DFT results

Task: estimate the r2SCAN+rVV10 result for PdAu2Te4 in Imma.
Answer: mean Bader charge on palladium atoms -0.12 e, mean Bader charge on gold atoms -0.26 e and mean Bader charge on tellurium atoms 0.16 e

Q: What does DFT-r2SCAN give for TiCrMn in Amm2?
A: The mean Bader charge on titanium atoms is 1.24 e, the mean Bader charge on chromium atoms is -0.50 e and the mean Bader charge on manganese atoms is -0.73 e.

Task: estimate the r2SCAN+rVV10 result for C10H8F6N8O in Cc.
Answer: mean Bader charge on carbon atoms 1.12 e, mean Bader charge on hydrogen atoms 0.30 e, mean Bader charge on oxygen atoms -1.24 e, mean Bader charge on nitrogen atoms -1.05 e and mean Bader charge on fluorine atoms -0.67 e

Task: estimate the r2SCAN+rVV10 result for CaSn4Te5 in Immm.
Answer: mean Bader charge on calcium atoms 1.45 e, mean Bader charge on tin atoms 0.71 e and mean Bader charge on tellurium atoms -0.86 e

Q: What does DFT-r2SCAN give for wurtzite-stannite Li2CdGeS4?
A: The mean Bader charge on lithium atoms is 0.89 e, the mean Bader charge on cadmium atoms is 0.95 e, the mean Bader charge on germanium atoms is 1.48 e and the mean Bader charge on sulfur atoms is -1.05 e.

Task: estimate the r2SCAN+rVV10 result for Ba2CuPaS5 in Cmc21.
Answer: mean Bader charge on barium atoms 1.47 e, mean Bader charge on copper atoms 0.48 e, mean Bader charge on protactinium atoms 2.29 e and mean Bader charge on sulfur atoms -1.14 e

Q: What does r2SCAN+rVV10 give for Ge2SbS3 in P21/m?
A: The mean Bader charge on germanium atoms is 0.79 e, the mean Bader charge on antimony atoms is 0.74 e and the mean Bader charge on sulfur atoms is -0.78 e.

Task: estimate the DFT-r2SCAN result for BaMgPt2Ga in I-4m2.
Answer: mean Bader charge on barium atoms 1.28 e, mean Bader charge on magnesium atoms 1.56 e, mean Bader charge on platinum atoms -1.59 e and mean Bader charge on gallium atoms 0.35 e